compound; symmetry; system; method; remark; result
amorphous InGaZnO_x (In/Ga/Zn molar ratio 1/1/2); -; "O vacancy (charge +1; the missing O was bonded to 1 In, 1 Ga and 2 Zn; nearest metals Zn at 1.8 Å, In at 2.0 Å, Zn at 2.3 Å, Ga at 2.5 Å and Zn at 3.2 Å)"; HSE06; "not checked against measurements; a learned potential made the glass; it may ionize in a larger cell"; energy relative to the average of the two neighboring charge states (positive if this form is never stable) 0.36 eV
one Ar atom on free-standing pristine monolayer h-BN; -; -; rev-vdW-DF2 on r²SCAN+rVV10 geometries; r2SCAN+rVV10 missed its lab check on the few such cases measured; E_ads (physisorption, negative = bound) -0.090 eV
N2 on clean amorphous InGaZnO4; -; associative (non-dissociative) adsorption at 0.86 nm⁻²; r²SCAN+rVV10; one small patch, and a learned potential made the glass; "net QTAIM charge of the adsorbate 0.03 e; adsorption-induced vacuum level shift -0.33 eV"
gas-phase reaction MoF5(SH) → MoF5 + SH; -; -; a collision-limit estimate on PBE0-D3(BJ); not checked against measurements; "log10 of the upper limit to the high-pressure-limit rate constant (s⁻¹) at 200 °C 4.5; log10 of the upper limit to the high-pressure-limit rate constant (s⁻¹) at 300 °C 6.9; log10 of the upper limit to the high-pressure-limit rate constant (s⁻¹) at 400 °C 8.6"
zinc-blende GaAs; F-43m, #216; gallium–arsenic divacancy (V_Ga–V_As), charge -1, spin 1/2, about Cs symmetry, nucleus: As with 4 Ga at 2.45 to 2.46 Å, 6.21 Å from the atom with the most spin, mean of 2 alike; r²SCAN on HSE06 geometries; "this charge is never the stable one; the isotropic part lacks core polarization; in a test radical the isotropic part was over 25% off the all-electron value"; "⁷⁵As isotropic hyperfine coupling constant a_iso 30.9 MHz; ⁷⁵As anisotropic hyperfine constant b (A∥ = a + 2b) 4.88 MHz"
(111) face of bare gold; -; ordered monolayer of the thiol C8H18S (R-SH → RS* + ½ H2, R = octyl), molecules packed at 3.92 per nm², 2 to a cell; r²SCAN+rVV10 on rev-vdW-DF2 geometries; "not checked against measurements; without the metal adatoms that real thiolates bind; without the herringbone reconstruction"; average reaction energy per adsorbate (uncoated surface and gas as reference, negative = favourable) -1.23 eV
Mo5Si3; I4/mcm, #140; Mo self-interstitial (Mo_i); r2SCAN; "not checked against measurements; its lowest form is Mo on Si's site plus Si interstitial"; "migration volume ΔVm along [001] 3.4 Å³; Vineyard attempt frequency along c 1.1 THz; magnitude of the imaginary frequency at the saddle point along c 1.4 THz"
aqueous cleavage of the In-O bond of In(OH)2(H2O)-OZn(OH)(H2O)2 (a cluster model of an oxide of In, Ga, Zn or Sn, such as IGZO or ITO) by acid hydrolysis with H3O⁺; -; hydrolysis reaction, 3 additional explicit waters, etchant concentration 1 mol/L; ωB97M-V/SMD//B3LYP-D4; "this method missed its lab check; the metal has fewer neighbors than in many solids, so may react far more easily than its film; the metal may hold too few waters; ωB97M-V's barriers on metals are below measured ones; forms with a further bridge, which can be much lower, were left out"; "Gibbs free energy barrier at 25 °C (largest rise from the reactants or any preceding minimum) 48.7 kJ/mol; decadic logarithm of the Eyring–Polanyi rate per bond in s⁻¹ at 25 °C with etchant at 1 mol dm⁻³ 4.3"
reaction Al(CH3)3* → Al(CH3)2* + CH3* on Al/Ni-terminated NiAl(110) precovered with 7.5 CH3 per nm²; -; periodic surface cell of 0.94 square nanometres; harmonic transition-state theory on RPBE//rev-vdW-DF2; "the barrier may be too high, as the path starts above the reactants' lowest state; the saddle has no imaginary mode on a rigid slab; may be too fast, as any rise to the separated fragments isn't counted"; log10 of the reactive sticking coefficient at 300 °C, neglecting site blocking by the layer -28.5
substitutional I on one Si site 2.5 Å below the Si-terminated (112) surface of tetragonal MoSi2; -; -; r²SCAN+rVV10 on rescaled rev-vdW-DF2 geometries; "the same calculation in rev-vdW-DF2 missed its lab check on pure metals; metastable, as a structure with a displaced host atom lies lower"; "reaction energy for substituting I for Si, consuming HI(g) and yielding ½ H2(g) and Si(s) 4.25 eV; segregation energy relative to the equivalent site 4.4 Å below the surface (negative if this site is favored) 0.11 eV"
[Ni(C4H5NO4)(H2O)3](aq); -; "octahedral, triplet, ligand bound by 1 amine N and 2 carboxyl O; ligand, in any protonation state: L-aspartate"; B3LYP-D4/C-PCM with no outer waters; -; "shortest Ni–O(carboxyl) bond length 2.041 Å; greatest interatomic distance between nickel and a carboxyl oxygen bonded to it 2.060 Å; distance from the Ni center to the coordinated amine nitrogen 2.063 Å; nickel–water bond length 2.127 Å"
(111) surface of silicon with one H atop every top-layer Si atom; -; etch step (*Si)SiF3 + H(g) → *Si• + SiHF3(g) (H• breaking the last Si-Si back bond), in-plane supercell area: 1.15 nm2; HSE06-D3(BJ)//r²SCAN+rVV10 with a CCSD(T) cluster correction; not checked against measurements; "net reaction energy including product desorption, relative to the separated reactants -1.06 eV; reaction energy before product desorption, relative to the separated reactants -1.27 eV; desorption energy of the gaseous reaction product 0.21 eV"